Compound, Symmetry, System, Method, Remark, Maximum zone-center phonon frequency (no LO-TO splitting) [cm⁻¹]
Ba2SrV2O8 (barium strontium vanadium oxide), "R-3m, rhombohedral", -, PET-OMat-S+D3(BJ) (machine-learned potential), without LO-TO splitting, 881
MgRh5 intermetallic, "R32, rhombohedral", -2.4% biaxial strain in the (0001) plane, r2SCAN, without LO-TO splitting, 345